DFT results

r²SCAN run on In5P3As2 (space group Cm, monoclinic), uniaxial [010] strain of +2.4% finished: energy relative to the unstrained cell = 4.042 meV/atom, uniaxial stress, positive in tension = 1.992 GPa
PET-MAD-S 1.6 (machine-learned potential) run on BaSrHf2O6 (space group P4/mmm), +0.8% biaxial strain in the (001) plane finished: energy relative to the unstrained cell = 2.160 meV/atom, mean in-plane stress, positive in tension = 2.982 GPa
PET-OMAD-S (machine-learned potential) run on lithium nickel palladium arsenide Li4NiPdAs4 (space group C2/m, monoclinic), under biaxial strain of -0.5% in the (001) plane finished: energy relative to the unstrained cell = 0.340 meV/atom, mean in-plane stress, positive in tension = -0.641 GPa
GGA-PBEsol run on tin zirconium titanium oxide Sn2ZrTiO6 (space group Pmm2, orthorhombic), [010] axis strained by +3%, remaining dimensions unchanged finished: energy relative to the unstrained cell = 6.876 meV/atom, uniaxial stress, positive in tension = 5.681 GPa
PET-OMAD-S (machine-learned potential) run on tungsten iridium oxide WIr3O8 (space group R-3, rhombohedral), under biaxial strain of +1.2% in the (0001) plane finished: energy relative to the unstrained cell = 2.912 meV/atom, mean in-plane stress, positive in tension = 3.719 GPa
GFN1-xTB (tight binding) run on cobalt nickel silicide CoNi3Si4 (space group Pmc21, orthorhombic), under biaxial strain of +2.4% in the (001) plane (remark: doubtful: it relaxed to a cell whose proportions differ from the given one's by over 8%) finished: energy relative to the unstrained cell = 6.148 meV/atom, mean in-plane stress, positive in tension = 2.548 GPa
SevenNet-l3i5 (machine-learned potential) run on GeSc2Se2Te2 (space group I-4m2, tetragonal), under biaxial strain of +1.6% in the (001) plane finished: energy relative to the unstrained cell = 4.959 meV/atom, mean in-plane stress, positive in tension = 1.780 GPa
GGA-PBEsol run on TlCu2Se2O10 (space group C2/m, monoclinic), under biaxial strain of -3% in the (001) plane (remark: doubtful) finished: energy relative to the unstrained cell = 5.137 meV/atom, mean in-plane stress, positive in tension = -1.631 GPa
r2SCAN+rVV10 run on TeSe (space group P3221, trigonal), under biaxial strain of +1.6% in the (0001) plane finished: energy relative to the unstrained cell = 0.911 meV/atom, mean in-plane stress, positive in tension = 0.328 GPa
GGA-PBE run on NaAgClBr (space group R3m), +1% biaxial strain in the (0001) plane finished: energy relative to the unstrained cell = 0.489 meV/atom, mean in-plane stress, positive in tension = 0.384 GPa
PET-OMat-S+D3(BJ) (machine-learned potential) run on SnHf4GeSi2O16 (space group P-4m2, tetragonal), under biaxial strain of +0.75% in the (001) plane finished: energy relative to the unstrained cell = 1.476 meV/atom, mean in-plane stress, positive in tension = 2.636 GPa
GGA-PBEsol run on CuPt-ordered Ga2PAs (space group R3m), +1.5% uniaxial strain along [11-20] finished: energy relative to the unstrained cell = 1.777 meV/atom, uniaxial stress, positive in tension = 1.743 GPa
GGA-PBEsol run on Mg2H2O3, sheet, +3% biaxial strain in its plane finished: energy relative to the unstrained cell = 10.75 meV/atom, mean in-plane stress, positive in tension = 5.039 N/m
PET-OMat-S (machine-learned potential) run on intermetallic Ba3SrBi2 (space group Immm, orthorhombic), biaxially strained by +1.5% in the (010) plane, cell otherwise fixed finished: energy relative to the unstrained cell = 3.264 meV/atom, mean in-plane stress, positive in tension = 0.742 GPa
PET-MAD-S 1.6 (machine-learned potential) run on Nb2CN (space group Cmmm, orthorhombic), shear strain of +2.25% between the [010] and [001] directions finished: energy relative to the unstrained cell = 0.324 meV/atom, shear stress = 1.032 GPa
MACE-MPA-0 (machine-learned potential) run on TiTa2NbCo8 (space group R3m), +1.6% uniaxial strain along [0001] finished: energy relative to the unstrained cell = 2.161 meV/atom, uniaxial stress, positive in tension = 3.406 GPa
PET-OMAD-S+D3(BJ) (machine-learned potential) run on Pt3Cs2S2Se2 (space group Fmm2, orthorhombic), under biaxial strain of -1% in the (001) plane finished: energy relative to the unstrained cell = 1.269 meV/atom, mean in-plane stress, positive in tension = -0.836 GPa
GGA-PBE run on SnGe2Se2Te (space group P3m1, trigonal), uniaxial [11-20] strain of +0.75% finished: energy relative to the unstrained cell = 0.250 meV/atom, uniaxial stress, positive in tension = 0.440 GPa
EAM (force field) run on intermetallic Co6PtNi (space group P-6m2, hexagonal), [0001] axis strained by +1.6%, remaining dimensions unchanged finished: energy relative to the unstrained cell = 3.135 meV/atom, uniaxial stress, positive in tension = 5.387 GPa
GGA-PBE run on zinc metastannate (space group C2/m, monoclinic), [001] axis strained by +4.5%, remaining dimensions unchanged finished: energy relative to the unstrained cell = 11.96 meV/atom, uniaxial stress, positive in tension = 6.890 GPa
GGA-PBEsol run on Al2AsSb (space group P3m1), -2% biaxial strain in the (0001) plane finished: energy relative to the unstrained cell = 9.065 meV/atom, mean in-plane stress, positive in tension = -2.834 GPa
SevenNet-0 (machine-learned potential) run on wurtzite aluminum antimonide, shear strain of +2.25% between the [11-20] and [0001] directions finished: energy relative to the unstrained cell = 0.774 meV/atom, shear stress = 0.364 GPa
SCAN run on In3P2As (space group P3m1), +0.75% biaxial strain in the (0001) plane finished: energy relative to the unstrained cell = 1.040 meV/atom, mean in-plane stress, positive in tension = 1.127 GPa
PET-OMat-S (machine-learned potential) run on HfGe2NbO8 (space group C222, orthorhombic), uniaxial [010] strain of -1.2% finished: energy relative to the unstrained cell = 0.847 meV/atom, uniaxial stress, positive in tension = -1.790 GPa